## Ni13Ga9 (C2/m), r2SCAN structure, axes b < c < a
DFT-PBEsol results
ρλ product (constant mean free path, from the direction-averaged conductivity): 16.3 ×10⁻¹⁶ Ω m²

## regular-density glassy SiO$_2$ (structure created by bond switching), one Kr atom, lowest-energy interstitial site of one cell, centre 3.6 Å from the nearest pristine host atom, shortest contact with the host Kr···O 3.61 Å
r²SCAN+rVV10 results
remark: not checked against measurements; the glass is a bond-switching model
energy of solution from the gas phase (negative if energetically favourable): -0.30 eV
ZPE correction to E$_{sol}$: 0.00 eV

## anatase TiO$_2$, germanium incorporated on the titanium sublattice, charge +1, spin 1/2, about Cs symmetry, nucleus: O with 1 Ge at 1.97 Å and 2 Ti at 2.09 to 2.30 Å, with the most spin
hybrid DFT (HSE06) results
¹⁷O HFC principal value A$_{ii}$ (lowest in magnitude): 75.5 MHz
¹⁷O principal hyperfine coupling constant (middle by magnitude): 77.8 MHz
¹⁷O principal hyperfine coupling constant (largest in magnitude): -311 MHz
core correction A$_{1c}$ to the ¹⁷O Fermi-contact hyperfine coupling: 111 MHz

## reaction SiH2SiH2* → 2 SiH2* on Si/Ti-terminated C54-TiSi2(131) (axes a < b < c)
rev-vdW-DF2 results
remark: the saddle has no imaginary mode on a rigid slab; the barrier may be too low, as DFT didn't follow the whole path
stretched Si–Si distance of the dissociating bond in the transition state: 2.76 Å
Q$_{ads}$^TS (Bader, net): -0.75 e
ZPE correction to E$_a$,fwd: -0.03 eV

## antipolar orthorhombic (Pbca) HfO2 with Al on 12.5% of the cation sites and compensating vacancies on 3.12% of the O sites, with the dopants filling adjacent cation planes in turn, normal to the polar phase's b axis, variable-cell relaxation to zero stress, Hf$_{28}$Al$_4$O$_{62}$ supercell
r²SCAN+rVV10 results
cell volume normalised by the number of cation sites: 32.10 Å^3

## the reaction Mo(N(CH3)2)4* + H* → Mo(N(CH3)2)3* + HN(CH3)2* on Si-terminated tetragonal MoSi2(112)
RPBE//rev-vdW-DF2 results
remark: the path may rise further; only an estimate, as no saddle converged
E$_{TS}$ − E$_{IS}$, with the reactants adsorbed separately as the initial state: 1.37 eV

## diamond cubic Si, complex formed by substitutional platinum and interstitial fluorine, 0 charge state, slightly distorted from Cs to C1 symmetry
RPBE at r²SCAN's lattice results
shortest defect bond length d_F-Si from a single-k-point calculation in the 64-site supercell: 1.739 Å

## hexagonal HfB$_2$ (P6/mmm), ruthenium hopping between interstitial positions
optB86b-vdW on r²SCAN geometries results
remark: not checked against measurements
in-plane migration barrier, (001) plane: 2.49 eV
upper bound on the migration barrier for three-dimensional diffusion: 3.31 eV
energy of the true interstitial relative to the lowest-energy configuration, in which it occupies a host site: 2.19 eV
diffusion barrier between interstitial sites, excluding paths that rest on a host atom's site: 0.31 eV